Simulation summary

With DFT (PBEsol), we obtain for monoclinic HfZrNbNiSi4 (space group Pm) (1 + 1 superlattice) a N(E) within ~0.4 eV of EF of 0.457 states/eV per atom.
Calculations on Au2AgIn (space group Pmm2) with r2SCAN meta-GGA yield a N(E) within ~0.4 eV of EF of 0.247 states/eV per atom.
With r2SCAN meta-GGA, we obtain for orthorhombic Mo2TiVSi4 (space group Pmm2) a N(E) within ~0.4 eV of EF of 0.552 states/eV per atom.
With DFT (PBEsol), we obtain for CdSnNP (space group P3m1) a N(E) within ~0.4 eV of EF of 0.464 states/eV per atom.
Calculations on tetragonal YRhAs (space group I4_1md) with DFT-LDA yield a N(E) within ~0.4 eV of EF of 0.523 states/eV per atom.
Calculations on monoclinic PtPdTe2Se2 (space group P2) (2 + 2 superlattice) with DFT (PBE) yield a N(E) within ~0.4 eV of EF of 0.409 states/eV per atom.
With WC, we obtain for YIrMg (space group Imma) a N(E) within ~0.4 eV of EF of 0.582 states/eV per atom.
With DFT (PBE), we obtain for CoPt (space group P4/nmm) (2 + 2 superlattice) a N(E) within ~0.4 eV of EF of 1.100 states/eV per atom, a spin polarisation of the electronic states near the Fermi level of -50.30 % and a highest spin magnetic moment among all atomic sites of 1.905 μ_B. In the lab, CoPt (CuAuI type, P4/mmm) shows an ordered moment of 1.6 μB (for Co, atomically ordered).
Calculations on hexagonal TaNbCN (space group P-6m2) (4 + 4 superlattice) with DFT-LDA yield a N(E) within ~0.4 eV of EF of 0.463 states/eV per atom.
Calculations on trigonal BAlSb2 (space group P3m1) with DFT (PBEsol) yield a N(E) within ~0.4 eV of EF of 0.131 states/eV per atom.
Calculations on hcp Pd (space group P63/mmc) with RPBE yield a N(E) within ~0.4 eV of EF of 1.811 states/eV per atom.
With r2SCAN meta-GGA, we obtain for monoclinic ZrTiSi2 (space group P2_1/m) a N(E) within ~0.4 eV of EF of 0.349 states/eV per atom.